According to SG4, Ba2HfBiO6 (space group P-1) has a calculated Eg of 0.00 eV.
At the AM05 level, TiRuSi (space group Pnma, orthorhombic) (remark: doubtful: the average over energy may be far from the value at the Fermi level itself, and can even change the other way) shows a DOS within ~0.4 eV of EF of 0.586 states/eV per atom.
At the r2SCAN meta-GGA level, Ag9Zn2 (space group C2/m) shows a volumetric mass density of 9.954 g/cm3, a mean NN distance of 2.841 Å, a unit cell dimension a of 14.66 Å, a b-axis lattice constant of 4.052 Å, a c-axis length of 6.407 Å and a β angle of the conventional unit cell of 105.1 deg.
According to HSE06 hybrid DFT, Fe3GaN (space group Cmcm, orthorhombic) (remark: doubtful) has a formation energy of -0.01 eV per atom.